| crystal | case | theory | remark | result |
|---|---|---|---|---|
| the reaction ZrI4* + AlH2* → AlH2I* + ZrI3* on Al-terminated D023-ZrAl3(110) | - | harmonic transition-state theory on rev-vdW-DF2 | this method missed its lab check on barriers | common logarithm of the rate constant of the forward reaction in s⁻¹ per site, at 200 °C and unit coverages 3.7; common logarithm of the rate constant of the forward reaction in s⁻¹ per site, at 300 °C and unit coverages 5.3; common logarithm of the rate constant of the forward reaction in s⁻¹ per site, at 400 °C and unit coverages 6.4; log10 k_b (s⁻¹ per site, unit coverages) at 300 °C 5.7 |
| Si/Ti-terminated C54-TiSi₂(131) with one Si atom 2.8 Å below the surface replaced by Br | axis convention a < b < c | rev-vdW-DF2 | this method missed its lab check on pure metals | energy to replace one silicon atom with bromine, referred to gaseous HBr less half a molecule of H₂ and to solid silicon 1.68 eV; segregation energy relative to the equivalent site 4.6 Å below the surface (negative if this site is favored) 0.05 eV |
| As vacancy decorated with 2 H atoms in the interfacial region of Al₂O₃ on cation-terminated In₀.₅Ga₀.₅As(001) | d = 2.0 Å into In₀.₅Ga₀.₅As, measured from interface 1 (Al₂O₃ on the upper, cation-terminated (001) face of In₀.₅Ga₀.₅As) | DFT-HSE06 | one site in one model | integrated spin density in charge state +1 0.00 Bohr magnetons |
| reaction Al(CH3)3(g) + RuO4(g) → RuAl(s) + 3/2 C2H6(g) + 2 O2(g) | - | CCSD(T) with measured sublimation enthalpies and rev-vdW-DF2's formation energy of the solid | - | ΔH_298K for the reaction 0.08 eV |
| a single Pd adatom at a close-packed step of V(110) | - | transition-state theory on r2SCAN+rVV10 with PBEsol's prefactor | this method missed its lab check on barriers | hop frequency per pathway along the bottom of the step at 25 °C 1e+06 s⁻¹; hop frequency per pathway along the bottom of the step at 100 °C 1.9e+07 s⁻¹; hop frequency per pathway along the bottom of the step at 250 °C 5.2e+08 s⁻¹; hop frequency per pathway along the bottom of the step at 400 °C 3.3e+09 s⁻¹ |
| low-cristobalite SiO₂(101) carrying 4.9 single (Q³) SiOH groups per 100 Å² | reaction O-W(NtBu)2(NMe2)* + H → O-W(NtBu)2(NMeCH2)* + H2 (hydrogen abstraction by a radical; following O-H* + W(NtBu)2(NMe2)2 → O-W(NtBu)2(NMe2)* + HNMe2; the grafted W is bonded to one O of the surface), 1.63 nm² supercell | r2SCAN+rVV10 | - | ΔZPE (adsorbed reactants → transition state) -0.08 eV; zero-point energy correction to the transition-state energy relative to the separated reactants -0.07 eV; ΔZPVE from isolated reactants to isolated products -0.10 eV |
| amorphous GeSe | reaction Ge-Se + CH3OH → Ge-OCH3 + H-Se of one molecule with one Ge-Se bond, at one 2.36 Å bond picked for a low transition state, with the attacked Ge bonded to 4 Se, and the leaving Se to 2 Ge at an angle of 97° to the bond, at the transition state | r2SCAN+rVV10 | a learned potential made the glass; a higher saddle may lie on the way | imaginary frequency (rest of the glass fixed) 92 cm-1; Ge(attacked)–Se(leaving) distance 3.93 Å; internuclear distance r between the attacked germanium and the oxygen of the attacking molecule 1.85 Å; separation of the migrating hydrogen from the molecule-derived oxygen 1.30 Å; internuclear distance r from the migrating H to the leaving-group Se 1.62 Å |
| an O vacancy in a stack of amorphous Al2O3 between W(110) electrodes with 6.2 more O per nm² | 5.7 Å from the electrode's outer plane at interface 2, in the amorphous Al2O3, at a site bonded to 3 Al, 8.8×10¹³ per cm² | LAK | one site in one model | defect charge q for the Fermi level at that of the electrode 0.00 e |
| GaAs (gallium arsenide) | Liᵢ-C_As, ground-state structure at each charge state q | DD-r2SCAN | - | lowest principal elastic dipole moment at charge 0 (positive sign: defect expands the lattice) -9.5 eV; middle principal value of the elastic dipole tensor P_ij at q = 0 (positive = expands the crystal) -8.6 eV; P_1 in the 0 charge state (elastic dipole principal values ordered P_1 ≥ P_2 ≥ P_3, positive for dilatation of the crystal) -8.6 eV |
| PtF₆ + HCl → PtClF₅ + HF (gas-phase protonolysis) | - | transition-state theory with Eckart tunneling on PW6B95-D3(BJ)//ωB97X-D3(BJ) | the same calculation in ωB97M-V missed its lab check on rates; overstated, as the saddle lies below the reactants; strong spin-orbit coupling is left out | log10 rate constant (cm3 molecule-1 s-1, 100 °C, high-P limit) -10.1; log10 rate constant (cm3 molecule-1 s-1, 200 °C, high-P limit) -10.2; log10 rate constant (cm3 molecule-1 s-1, 300 °C, high-P limit) -10.3; log10 rate constant (cm3 molecule-1 s-1, 400 °C, high-P limit) -10.4 |
| rearranged bare monoclinic ZrO₂(001) after replacement of 2.8 O/nm² with 2 F each | reaction O(surface) + F2(g) → 2 F(surface) + 1/2 O2(g), 1.07 nm² surface cell | RPBE//r2SCAN+rVV10 | not checked against measurements | mean ΔE_rxn from zero up to this coverage -5.13 eV |
| gaseous Ge(MeCp)2 | name: bis(methylcyclopentadienyl)germanium | ωB97M-V//ωB97X-D3(BJ) | - | change in cation energy upon geometry optimization from the neutral structure (cation rearranges) -0.79 eV |
| MgO (magnesium oxide) | Rh_Mg, charge +2, spin 1/2, about D4h symmetry, nucleus: O with 1 Rh at 1.99 Å and 5 Mg at 2.15 to 2.29 Å, 1.99 Å from the atom with the most spin, mean of 4 alike | r2SCAN on HSE06 geometries | in a test radical the isotropic part was over 25% off the all-electron value | Fermi contact hyperfine coupling a_iso of ¹⁷O -9.42 MHz; ¹⁷O anisotropic HFCC A_aniso (A∥ = A_iso + 2A_aniso) -12.9 MHz |
| Ca at the Σ5 (310)[001] symmetric tilt grain boundary in bcc Mo | most stable site, one solute atom per 0.78 nm² | DFT-r2SCAN | - | distance from the Ca solute to the nearest Mo atom 2.74 Å; Bader charge of the Ca solute 1.12 e; volume of the Voronoi polyhedron around the Ca solute 19.2 Å^3 |
| outward migration of atomic fluorine at the aluminum-terminated (100) surface of NiAl | adsorbed fluorine at 4.5 atoms per nm² (3 per cell), only the most loosely bound atom below the surface, moving from its most favorable site between 2.15 and 4.3 Å deep to the most favorable one at most 2.15 Å deep | rev-vdW-DF2 | not checked against measurements | overall classical barrier height (ZPE excluded) 0.12 eV; ZPE correction to the activation energy -0.01 eV; frequency factor at 300 °C 4.5e+12 s⁻¹ |
| the reaction CHCHCCHCH2CHC* → CCHCH2CHCCHC* + H* on Pt(111) | - | rev-vdW-DF2 | - | transition-state C–H bond length for the bond being broken 1.53 Å; magnitude of the TS imaginary frequency with the slab atoms held fixed 827 cm-1; net adsorbate charge at the transition state from Bader analysis -0.35 e; ZPE difference between transition state and initial state -0.13 eV |
| GeS₂ in the amorphous state | reaction S-S + H2O → S-OH + H-S of one molecule with one S-S bond, lowest identified by screening such bonds | r2SCAN on r2SCAN+rVV10 geometries | the same calculation in r2SCAN+rVV10 missed its lab check on reaction energies; a learned potential made the glass | reaction energy relative to the gas-phase molecule and the pristine glass (negative = exothermic) 0.74 eV |
| α-alumina | Si_Al-Hf_Al, charge -1, spin 1/2, about C3 symmetry, nucleus: O with 4 Al at 1.86 to 1.98 Å, 3.0 Å from the atom with the most spin, mean of 3 alike | DFT-HSE06 | this charge is never the stable one | net p-electron spin within the atom's projector augmented-wave sphere 0.014 electrons |
| amorphous Ga-Zn mixed oxide with a molar Ga-to-Zn ratio of 5:1 | O atom (bonded to 3 Ga; to 4 Ga without the defect; 3.02 Å from the defect) at an O vacancy (charge 0; the missing O was bonded to 3 Ga and 1 Zn; nearest metals Ga at 1.4 Å, Ga at 1.8 Å, Zn at 2.6 Å, Ga at 2.8 Å and Ga at 3.5 Å) | LAK on r2SCAN geometries | such values missed their lab check; a learned potential made the glass; includes a lasting rearrangement of the glass | ¹⁷O NMR quadrupolar coupling parameter C_Q 5.55 MHz |
| thermal ALD of RhSi on Si-terminated MnP-type RhSi(011) (axes b < a < c) from Rh(acac)3, then Si2H6 | doses: 10 Pa for 2 s then 100 Pa for 10 s, with 5 s purges, acac: acetylacetonate | a mean-field microkinetic model on rev-vdW-DF2 (worse than guessing on published processes) | this model missed its lab check; growth from the precursor alone may be false; the model has no sink for the precursor's carbon, so any that stays limits growth; no growth of RhSi, with solid SiO2 favoured; that may be false, as this functional puts deposition too far uphill | net Rh GPC at 300 °C 0.087 atoms/nm² |
| In(OH)₂(H₂O)-PH₂ cluster model of InP at the first transition state of indium–phosphorus bond scission by OH⁻ in water | 2 further explicit waters, etchant at 1 mol/L, hydrolysis; at this point: In-P breaks | ωB97M-V/SMD//B3LYP-D4 | - | WBI of the In–P bond to the leaving group 0.18; IAO charge on the central In atom 1.51 e; leaving-phosphorus IAO charge -0.65 e |
| diffusion of Pt along the (101̄1)[12̄10] symmetric tilt GB in hcp Ru | - | DFT-r2SCAN | this method missed its lab check | substitutional platinum energy relative to the most stable platinum state there 0.00 eV; energy of the Pt–vacancy pair on the Ru lattice sites above the Pt ground-state configuration there 1.68 eV |
| m-hafnium oxide | Oᵢ-Hᵢ, M_tot = 1 μ_B at q = +2, M_tot = 0 μ_B at q = +1, metastable state at q = +2 | DD-r2SCAN | the pair isn't bound at some charges; one charge is only metastable | configuration coordinate displacement ΔQ for the +2/+1 transition 3.41 amu^½ Å; largest single-atom relaxation between charge states +2 and +1 0.15 Å |
| zinc blende AlN with Sr on 16.7% of the cation sites and Si on 16.7% of the cation sites | stress-free, one quasi-random Al32Sr8Si8N48 cell | DFT-PBEsol | the same calculation in HSE06 missed its lab check | calculated band gap E_g (counting any defect levels) 1.77 eV |